Relaxed structures from a DFT study of these cases:
- a parallel bilayer of MoSi2N4 in AbBcBbA BcCaCcB stacking; at +2% biaxial strain, sites lettered from the bottom, anions in capitals
- a parallel bilayer of MoSi2N4 midway between AbBcBbA BcCaCcB and AbBcBbA CaAbAaC stacking; at +2% biaxial strain, sites lettered from the bottom, anions in capitals
- a parallel bilayer of MoSi2N4 in AbBcBbA AbBcBbA stacking; at +2% biaxial strain, sites lettered from the bottom, anions in capitals
- a parallel bilayer of MoSi2N4 sliding from AbBcBbA BcCaCcB to AbBcBbA CaAbAaC stacking; at +2% biaxial strain, sites lettered from the bottom, anions in capitals
- a parallel bilayer of MoSi2N4 with its upper layer shifted 1/6 of the cell's long diagonal from AbBcBbA AbBcBbA stacking; at +2% biaxial strain, sites lettered from the bottom, anions in capitals
- a parallel bilayer of MoSi2N4 with its upper layer shifted 5/12 of the cell's long diagonal from AbBcBbA AbBcBbA stacking; at +2% biaxial strain, sites lettered from the bottom, anions in capitals

They can include metastable forms, forms that only their symmetry keeps from distorting, and reference structures, such as a clean host or a free molecule. Many lattices were held, and may come from another functional.

A free-standing sheet (2 Mo, 8 N and 4 Si atoms), relaxed in r2SCAN+rVV10:
14
Lattice="2.5537 -1.4744 0 2.5537 1.4744 0 0 0 31" pbc="T T F"
N 0 0 6.854
Si 1.702 0 7.327
N 1.702 0 9.065
Mo 3.405 0 10.296
N 1.702 0 11.527
Si 1.702 0 13.264
N 0 0 13.736
N 0 0 17.264
Si 1.702 0 17.736
N 1.702 0 19.473
Mo 3.405 0 20.704
N 1.702 0 21.935
Si 1.702 0 23.673
N 0 0 24.146

A free-standing sheet (2 Mo, 8 N and 4 Si atoms), relaxed in r2SCAN+rVV10 with the layers' lateral shift held:
14
Lattice="2.5537 -1.4744 0 2.5537 1.4744 0 0 0 31" pbc="T T F"
N 0.01 0 6.982
Si 1.712 0 7.456
N 1.707 0 9.193
Mo 3.407 0 10.424
N 1.702 0 11.655
Si 1.689 0 13.392
N 5.093 0 13.864
N 0.865 0 17.136
Si 2.566 0 17.608
N 2.554 0 19.345
Mo 4.254 0 20.576
N 2.549 0 21.807
Si 2.544 0 23.544
N 0.841 0 24.018

A free-standing sheet (2 Mo, 8 N and 4 Si atoms), relaxed in r2SCAN+rVV10:
14
Lattice="2.5537 -1.4744 0 2.5537 1.4744 0 0 0 31" pbc="T T F"
N 0 0 7.126
Si 1.702 0 7.599
N 1.702 0 9.337
Mo 3.405 0 10.568
N 1.702 0 11.799
Si 1.702 0 13.536
N 0 0 14.006
N 1.702 0 16.993
Si 3.405 0 17.464
N 3.405 0 19.202
Mo 0 0 20.432
N 3.405 0 21.663
Si 3.405 0 23.401
N 1.702 0 23.874

A free-standing sheet (2 Mo, 8 N and 4 Si atoms), relaxed in r2SCAN+rVV10 with the layers' lateral shift held:
14
Lattice="2.5537 -1.4744 0 2.5537 1.4744 0 0 0 31" pbc="T T F"
N 5.103 0 7.102
Si 1.698 0 7.576
N 1.7 0 9.313
Mo 3.404 0 10.544
N 1.702 0 11.775
Si 1.708 0 13.512
N 0.006 0 13.982
N 2.123 0 17.017
Si 3.826 0 17.488
N 3.83 0 19.225
Mo 0.426 0 20.456
N 3.832 0 21.687
Si 3.834 0 23.425
N 2.132 0 23.898

A free-standing sheet (2 Mo, 8 N and 4 Si atoms), relaxed in r2SCAN+rVV10 with the layers' lateral shift held:
14
Lattice="2.5537 -1.4744 0 2.5537 1.4744 0 0 0 31" pbc="T T F"
N 0 0 7.08
Si 1.702 0 7.553
N 1.702 0 9.291
Mo 3.405 0 10.522
N 1.702 0 11.752
Si 1.704 0 13.49
N 0 0 13.961
N 2.554 0 17.039
Si 4.257 0 17.51
N 4.256 0 19.248
Mo 0.851 0 20.478
N 4.256 0 21.709
Si 4.256 0 23.447
N 2.553 0 23.92

A free-standing sheet (1 Mo, 4 N and 2 Si atoms), relaxed in r2SCAN+rVV10:
7
Lattice="2.5537 -1.4744 0 2.5537 1.4744 0 0 0 31" pbc="T T F"
N 0 0 12.058
Si 1.702 0 12.532
N 1.702 0 14.269
Mo 3.405 0 15.5
N 1.702 0 16.731
Si 1.702 0 18.468
N 0 0 18.942

A free-standing sheet (1 Mo, 4 N and 2 Si atoms), relaxed in r2SCAN+rVV10:
7
Lattice="2.5358 -1.4744 0 2.5358 1.4744 0 0 0 21" pbc="T T F"
N 5.067 0 7.052
Si 1.689 0 7.529
N 1.694 0 9.266
Mo 3.386 0 10.5
N 1.694 0 11.734
Si 1.689 0 13.471
N 5.067 0 13.948

A free-standing sheet (1 Mo, 4 N and 2 Si atoms), relaxed in r2SCAN+rVV10:
7
Lattice="2.5715 -1.4744 0 2.5715 1.4744 0 0 0 21" pbc="T T F"
N 0.004 0 7.064
Si 1.716 0 7.534
N 1.711 0 9.272
Mo 3.424 0 10.5
N 1.711 0 11.728
Si 1.716 0 13.466
N 0.004 0 13.936

A free-standing sheet (2 Mo, 8 N and 4 Si atoms), relaxed in rev-vdW-DF2:
14
Lattice="2.5647 -1.4808 0 2.5647 1.4808 0 0 0 32" pbc="T T F"
N 0 0 7.327
Si 1.71 0 7.806
N 1.71 0 9.555
Mo 3.42 0 10.785
N 1.71 0 12.015
Si 1.71 0 13.763
N 0 0 14.241
N 0 0 17.759
Si 1.71 0 18.237
N 1.71 0 19.985
Mo 3.42 0 21.215
N 1.71 0 22.445
Si 1.71 0 24.194
N 0 0 24.673

A free-standing sheet (2 Mo, 8 N and 4 Si atoms), relaxed in rev-vdW-DF2 with the layers' lateral shift held:
14
Lattice="2.5647 -1.4808 0 2.5647 1.4808 0 0 0 32" pbc="T T F"
N 0.01 0 7.451
Si 1.72 0 7.93
N 1.714 0 9.678
Mo 3.422 0 10.908
N 1.71 0 12.138
Si 1.697 0 13.886
N 5.116 0 14.364
N 0.868 0 17.636
Si 2.576 0 18.114
N 2.565 0 19.862
Mo 4.272 0 21.092
N 2.561 0 22.322
Si 2.555 0 24.07
N 0.845 0 24.549

A free-standing sheet (2 Mo, 8 N and 4 Si atoms), relaxed in rev-vdW-DF2:
14
Lattice="2.5647 -1.4808 0 2.5647 1.4808 0 0 0 32" pbc="T T F"
N 0 0 7.594
Si 1.71 0 8.073
N 1.71 0 9.821
Mo 3.42 0 11.051
N 1.71 0 12.281
Si 1.71 0 14.029
N 0 0 14.506
N 1.71 0 17.493
Si 3.42 0 17.971
N 3.42 0 19.719
Mo 0 0 20.949
N 3.42 0 22.179
Si 3.42 0 23.927
N 1.71 0 24.406

A free-standing sheet (2 Mo, 8 N and 4 Si atoms), relaxed in rev-vdW-DF2 with the layers' lateral shift held:
14
Lattice="2.5647 -1.4808 0 2.5647 1.4808 0 0 0 32" pbc="T T F"
N 5.125 0 7.569
Si 1.706 0 8.048
N 1.708 0 9.796
Mo 3.418 0 11.026
N 1.71 0 12.256
Si 1.716 0 14.004
N 0.006 0 14.481
N 2.132 0 17.518
Si 3.843 0 17.996
N 3.847 0 19.744
Mo 0.428 0 20.974
N 3.849 0 22.204
Si 3.851 0 23.952
N 2.141 0 24.431

A free-standing sheet (2 Mo, 8 N and 4 Si atoms), relaxed in rev-vdW-DF2 with the layers' lateral shift held:
14
Lattice="2.5647 -1.4808 0 2.5647 1.4808 0 0 0 32" pbc="T T F"
N 0 0 7.547
Si 1.709 0 8.026
N 1.709 0 9.775
Mo 3.419 0 11.005
N 1.709 0 12.234
Si 1.711 0 13.983
N 0.001 0 14.46
N 2.565 0 17.54
Si 4.276 0 18.017
N 4.274 0 19.766
Mo 0.855 0 20.995
N 4.274 0 22.225
Si 4.274 0 23.974
N 2.564 0 24.453

A free-standing sheet (1 Mo, 4 N and 2 Si atoms), relaxed in rev-vdW-DF2:
7
Lattice="2.5647 -1.4808 0 2.5647 1.4808 0 0 0 32" pbc="T T F"
N 0 0 12.543
Si 1.71 0 13.022
N 1.71 0 14.77
Mo 3.42 0 16
N 1.71 0 17.23
Si 1.71 0 18.978
N 0 0 19.457

A free-standing sheet (1 Mo, 4 N and 2 Si atoms), relaxed in rev-vdW-DF2:
7
Lattice="2.5468 -1.4808 0 2.5468 1.4808 0 0 0 21" pbc="T T F"
N 5.089 0 7.037
Si 1.696 0 7.519
N 1.701 0 9.267
Mo 3.401 0 10.5
N 1.701 0 11.733
Si 1.696 0 13.481
N 5.089 0 13.963

A free-standing sheet (1 Mo, 4 N and 2 Si atoms), relaxed in rev-vdW-DF2:
7
Lattice="2.5827 -1.4808 0 2.5827 1.4808 0 0 0 21" pbc="T T F"
N 0.005 0 7.049
Si 1.723 0 7.524
N 1.718 0 9.273
Mo 3.439 0 10.5
N 1.718 0 11.727
Si 1.723 0 13.476
N 0.005 0 13.951

A free-standing sheet (2 Mo, 8 N and 4 Si atoms), relaxed in optB86b-vdW:
14
Lattice="2.5642 -1.4804 0 2.5642 1.4804 0 0 0 32" pbc="T T F"
N 0 0 7.331
Si 1.709 0 7.812
N 1.709 0 9.561
Mo 3.419 0 10.791
N 1.709 0 12.021
Si 1.709 0 13.77
N 0 0 14.251
N 0 0 17.749
Si 1.709 0 18.23
N 1.709 0 19.979
Mo 3.419 0 21.209
N 1.709 0 22.439
Si 1.709 0 24.188
N 0 0 24.669

A free-standing sheet (2 Mo, 8 N and 4 Si atoms), relaxed in optB86b-vdW with the layers' lateral shift held:
14
Lattice="2.5642 -1.4804 0 2.5642 1.4804 0 0 0 32" pbc="T T F"
N 0.01 0 7.45
Si 1.72 0 7.932
N 1.714 0 9.68
Mo 3.422 0 10.91
N 1.71 0 12.14
Si 1.696 0 13.889
N 5.114 0 14.37
N 0.869 0 17.63
Si 2.576 0 18.111
N 2.564 0 19.86
Mo 4.271 0 21.09
N 2.56 0 22.32
Si 2.554 0 24.068
N 0.845 0 24.55

A free-standing sheet (2 Mo, 8 N and 4 Si atoms), relaxed in optB86b-vdW:
14
Lattice="2.5642 -1.4804 0 2.5642 1.4804 0 0 0 32" pbc="T T F"
N 0 0 7.593
Si 1.709 0 8.075
N 1.709 0 9.823
Mo 3.419 0 11.053
N 1.709 0 12.283
Si 1.709 0 14.032
N 0 0 14.511
N 1.709 0 17.488
Si 3.419 0 17.968
N 3.419 0 19.717
Mo 0 0 20.947
N 3.419 0 22.177
Si 3.419 0 23.926
N 1.709 0 24.407

A free-standing sheet (2 Mo, 8 N and 4 Si atoms), relaxed in optB86b-vdW with the layers' lateral shift held:
14
Lattice="2.5642 -1.4804 0 2.5642 1.4804 0 0 0 32" pbc="T T F"
N 5.124 0 7.567
Si 1.705 0 8.048
N 1.707 0 9.797
Mo 3.418 0 11.027
N 1.709 0 12.257
Si 1.715 0 14.006
N 0.006 0 14.486
N 2.132 0 17.513
Si 3.842 0 17.994
N 3.846 0 19.743
Mo 0.428 0 20.973
N 3.848 0 22.203
Si 3.85 0 23.952
N 2.141 0 24.433

A free-standing sheet (2 Mo, 8 N and 4 Si atoms), relaxed in optB86b-vdW with the layers' lateral shift held:
14
Lattice="2.5642 -1.4804 0 2.5642 1.4804 0 0 0 32" pbc="T T F"
N 0 0 7.547
Si 1.709 0 8.028
N 1.709 0 9.777
Mo 3.419 0 11.007
N 1.709 0 12.237
Si 1.711 0 13.985
N 0.001 0 14.466
N 2.565 0 17.534
Si 4.275 0 18.015
N 4.273 0 19.763
Mo 0.854 0 20.993
N 4.273 0 22.223
Si 4.273 0 23.972
N 2.564 0 24.453

A free-standing sheet (1 Mo, 4 N and 2 Si atoms), relaxed in optB86b-vdW:
7
Lattice="2.5642 -1.4804 0 2.5642 1.4804 0 0 0 32" pbc="T T F"
N 0 0 12.54
Si 1.709 0 13.021
N 1.709 0 14.77
Mo 3.419 0 16
N 1.709 0 17.23
Si 1.709 0 18.979
N 0 0 19.46

A free-standing sheet (1 Mo, 4 N and 2 Si atoms), relaxed in optB86b-vdW:
7
Lattice="2.5463 -1.4804 0 2.5463 1.4804 0 0 0 21" pbc="T T F"
N 5.088 0 7.034
Si 1.696 0 7.519
N 1.701 0 9.267
Mo 3.4 0 10.5
N 1.701 0 11.733
Si 1.696 0 13.481
N 5.088 0 13.966

A free-standing sheet (1 Mo, 4 N and 2 Si atoms), relaxed in optB86b-vdW:
7
Lattice="2.5821 -1.4804 0 2.5821 1.4804 0 0 0 21" pbc="T T F"
N 0.005 0 7.046
Si 1.723 0 7.523
N 1.718 0 9.273
Mo 3.438 0 10.5
N 1.718 0 11.727
Si 1.723 0 13.477
N 0.005 0 13.954

A free-standing sheet (2 Mo, 8 N and 4 Si atoms), relaxed in LDA:
14
Lattice="2.5427 -1.468 0 2.5427 1.468 0 0 0 31" pbc="T T F"
N 0 0 6.826
Si 1.695 0 7.297
N 1.695 0 9.033
Mo 3.39 0 10.247
N 1.695 0 11.462
Si 1.695 0 13.198
N 0 0 13.668
N 0 0 17.332
Si 1.695 0 17.802
N 1.695 0 19.538
Mo 3.39 0 20.753
N 1.695 0 21.967
Si 1.695 0 23.703
N 0 0 24.174

A free-standing sheet (2 Mo, 8 N and 4 Si atoms), relaxed in LDA with the layers' lateral shift held:
14
Lattice="2.5427 -1.468 0 2.5427 1.468 0 0 0 31" pbc="T T F"
N 0.007 0 6.987
Si 1.702 0 7.458
N 1.698 0 9.194
Mo 3.392 0 10.408
N 1.695 0 11.623
Si 1.686 0 13.358
N 5.076 0 13.829
N 0.857 0 17.171
Si 2.551 0 17.642
N 2.543 0 19.377
Mo 4.236 0 20.592
N 2.54 0 21.806
Si 2.536 0 23.542
N 0.841 0 24.013

A free-standing sheet (2 Mo, 8 N and 4 Si atoms), relaxed in LDA:
14
Lattice="2.5427 -1.468 0 2.5427 1.468 0 0 0 31" pbc="T T F"
N 0 0 7.171
Si 1.695 0 7.642
N 1.695 0 9.378
Mo 3.39 0 10.592
N 1.695 0 11.807
Si 1.695 0 13.543
N 0 0 14.011
N 1.695 0 16.988
Si 3.39 0 17.458
N 3.39 0 19.193
Mo 0 0 20.408
N 3.39 0 21.622
Si 3.39 0 23.358
N 1.695 0 23.829

A free-standing sheet (2 Mo, 8 N and 4 Si atoms), relaxed in LDA with the layers' lateral shift held:
14
Lattice="2.5427 -1.468 0 2.5427 1.468 0 0 0 31" pbc="T T F"
N 5.082 0 7.138
Si 1.692 0 7.609
N 1.693 0 9.345
Mo 3.389 0 10.559
N 1.695 0 11.774
Si 1.7 0 13.51
N 0.005 0 13.979
N 2.115 0 17.02
Si 3.811 0 17.491
N 3.814 0 19.226
Mo 0.424 0 20.441
N 3.815 0 21.655
Si 3.817 0 23.391
N 2.122 0 23.862

A free-standing sheet (2 Mo, 8 N and 4 Si atoms), relaxed in LDA with the layers' lateral shift held:
14
Lattice="2.5427 -1.468 0 2.5427 1.468 0 0 0 31" pbc="T T F"
N 0 0 7.114
Si 1.695 0 7.585
N 1.695 0 9.321
Mo 3.39 0 10.535
N 1.695 0 11.75
Si 1.696 0 13.485
N 0.001 0 13.955
N 2.543 0 17.045
Si 4.239 0 17.515
N 4.238 0 19.25
Mo 0.847 0 20.465
N 4.238 0 21.679
Si 4.238 0 23.415
N 2.542 0 23.886

A free-standing sheet (1 Mo, 4 N and 2 Si atoms), relaxed in LDA:
7
Lattice="2.5427 -1.468 0 2.5427 1.468 0 0 0 31" pbc="T T F"
N 0 0 12.079
Si 1.695 0 12.55
N 1.695 0 14.286
Mo 3.39 0 15.5
N 1.695 0 16.714
Si 1.695 0 18.45
N 0 0 18.921

A free-standing sheet (1 Mo, 4 N and 2 Si atoms), relaxed in LDA:
7
Lattice="2.5249 -1.468 0 2.5249 1.468 0 0 0 21" pbc="T T F"
N 5.045 0 7.072
Si 1.682 0 7.548
N 1.687 0 9.283
Mo 3.372 0 10.5
N 1.687 0 11.717
Si 1.682 0 13.452
N 5.045 0 13.928

A free-standing sheet (1 Mo, 4 N and 2 Si atoms), relaxed in LDA:
7
Lattice="2.5605 -1.468 0 2.5605 1.468 0 0 0 21" pbc="T T F"
N 0.005 0 7.085
Si 1.708 0 7.552
N 1.703 0 9.288
Mo 3.409 0 10.5
N 1.703 0 11.712
Si 1.708 0 13.448
N 0.005 0 13.915

A free-standing sheet (2 Mo, 8 N and 4 Si atoms), relaxed in r2SCAN+rVV10 with the layers' lateral shift held:
14
Lattice="2.5537 -1.4744 0 2.5537 1.4744 0 0 0 31" pbc="T T F"
N 2.553 1.464 7.047
Si 1.702 -0.01 7.52
N 1.702 -0.005 9.258
Mo 3.405 -0.003 10.489
N 1.702 0 11.719
Si 1.703 0.013 13.457
N 2.554 -1.46 13.928
N 2.554 0.354 17.072
Si 4.257 0.356 17.543
N 4.256 0.368 19.281
Mo 0.851 0.371 20.511
N 4.256 0.373 21.742
Si 4.256 0.379 23.48
N 2.553 0.379 23.953
